Simulation summary

Calculations on RuNi (No. 166) (+3% biaxial strain in the (0001) plane) with SevenNet-0 (machine-learned potential) yield an E_strain of 31.00 meV per atom and a half-trace of the in-plane stress tensor (compression negative) of 12.48 GPa.
With Stillinger-Weber (force field), we obtain for CdS (P63mc) (+1.2% shear strain between [11-20] and [1-100]) an E_strain of 0.468 meV per atom and a shear stress τ of 0.504 GPa.
With PBE, we obtain for Ti2NBr (No. 25) (-0.75% biaxial strain in the (001) plane) a first-shell Br bond distance (max.) of 3.432 Å and a strain component in the direction normal to (001) of 0.455 %.
With PBE, we obtain for Nb3AsP2 (No. 8) (Cm order with 42% unlike pairs) a near-Fermi-level density of states (DOS, window half-width ≈ 0.4 eV) of 0.289 states/eV per atom and a configurational energy relative to the ordered Cm structure containing 25% unlike pairs of 4.143 meV per atom.
With PBE, we obtain for ordered Mg0.5Zn0.5Se (No. 156) (+1.6% biaxial strain in the (0001) plane) a lattice constant a of 4.213 Å, a unit-cell edge length c of 6.709 Å, a crystal density of 3.987 g/cm^3, a nearest-neighbor distance averaged over all atoms of 2.526 Å, a d_min(Zn–first shell) of 2.490 Å and a first-shell Zn bond distance (max.) of 2.550 Å.
With PBEsol, we obtain for GaBP2 (No. 115) an elastic modulus C33 of 228.1 GPa, an elastic modulus C44 of 100.8 GPa, a Poisson's ratio (Voigt–Reuss–Hill average) of 0.210, an empirically estimated Vickers hardness of 12.68 GPa, a v_L (polycrystal) of 7.736 km/s and a v_t (polycrystal) of 4.685 km/s.
With PBE+D3, we obtain for BaLi2 (P6/mmm) an elastic Debye temperature θ_D of 164.2 K.
Calculations on Ti2Nb3CrN6 (P3m1) with WC yield a theoretical bandgap energy of 0.0 eV.
With r²SCAN+rVV10, we obtain for ordered Sn0.5Ge0.5C7 (No. 115) a theoretical minimum direct band gap of 1.983 eV.
With r2SCAN, we obtain for Nb2CSi (R-3m) a mean atomic volume of 14 Å^3/atom.
With PBEsol, we obtain for ordered Sn0.5Ge0.5O2 (No. 65) (+3% uniaxial strain along [001]) a first-shell Sn bond distance (max.) of 2.060 Å and a mean ε_trans of -1.015 %.
With revPBE, we obtain for LuScCl6 (No. 146) a theoretical minimum direct band gap of 3.998 eV.
With vdW-DF2, we obtain for niobium(IV) oxide (No. 12) a formation energy from the elements of -2.8 eV/atom. In the lab, NbO2 (I41/a) shows a formation enthalpy of -194 kcal/mol (298 K).
Calculations on FeCoNi2 (No. 25) (+1% uniaxial strain along [001], other dimensions held) with r2SCAN yield a total magnetic moment per atom of 1.5 μB/atom.
Calculations on ScAlN2 (P4/mmm) (-1.6% biaxial strain in the (110) plane) with PBE (remark: without LO-TO splitting) yield a highest Γ-point phonon frequency of 651 cm⁻¹.
With PET-OMat-S (machine-learned potential), we obtain for MnFe6Pt2Co (P4mm) a VRH shear modulus G of 75.03 GPa, a modulus of elasticity (Hill average) of 197.3 GPa, an elastic modulus C11 of 264.4 GPa, an elastic modulus C12 of 120.1 GPa, an elastic modulus C13 of 152.1 GPa and an elastic modulus C33 of 223.7 GPa.
With PBE, we obtain for LuF3 (P-3c1) a theoretical minimum direct band gap of 8.244 eV.
With PBEsol, we obtain for In3Al3N4P2 (No. 8) a formation energy from the elements of -0.4 eV/atom.
With PBE, we obtain for ordered AlP0.8As0.2 (No. 160) an elastic modulus C13 of 40.19 GPa, an elastic modulus C33 of 157.6 GPa and an elastic modulus C44 of 40.14 GPa.
With PBE, we obtain for HfNi6Ge3Si3 (No. 187) a near-Fermi-level density of states (DOS, window half-width ≈ 0.4 eV) of 0.556 states/eV per atom.
Calculations on novgorodovaite (CaCH2O3Cl) with HSE06@PBE yield a theoretical minimum direct band gap of 5.402 eV.
Calculations on InBC (No. 187) with PBEsol yield a mean atomic volume of 12 Å^3/atom.
Calculations on InSc2BN4 (No. 8) (-0.75% biaxial strain in the (010) plane) with PBEsol yield a theoretical bandgap energy of 0.9 eV.
With r2SCAN, we obtain for W2Mo5 (No. 12) (-1.5% uniaxial strain along [001]) a near-Fermi-level density of states (DOS, window half-width ≈ 0.2 eV) of 0.511 states/eV per atom.